Computed values

Task: estimate the r²SCAN+rVV10 result for the bismuth scandium oxide BiScO4 [Cmmm, orthorhombic].
Answer: E_f -2.20 eV/atom

Q: What does DFT (r2SCAN) give for a neutral N vacancy in BeAl2SiN4 [Pmn21]?
A: The change in net magnetic moment per vacancy is 1 μ_B.

Q: What does r²SCAN+rVV10 give for SrCu2TiS4 [Ama2]?
A: The magnetization M is 0.00 Bohr magnetons per atom.

Q: What does DFT (r2SCAN) give for intermetallic LiHfIrSn [F-43m, cubic]?
A: The calculated density is 12.43 g/cm^3 and the cohesive energy is 5.39 eV/atom.

Task: estimate the HSE06+D3 result for InAsSe3 [Cmc21, orthorhombic].
Answer: mean atomic volume 23.3 Å³/atom

Q: What does DFT (r2SCAN) give for the cesium niobium oxide CsNb4O10 [P-1, triclinic]?
A: The E_f is -2.82 eV/atom.

Q: What does DFT (r2SCAN) give for the holmium iridium silicide HoIrSi [Pnma, orthorhombic]?
A: The elastic shear modulus is 82 GPa and the Young's modulus is 210 GPa.

Task: estimate the r²SCAN+rVV10 result for the potassium zirconium tin telluride K2ZrSnTe4 [Pbcm, orthorhombic].
Answer: E_f -1.00 eV/atom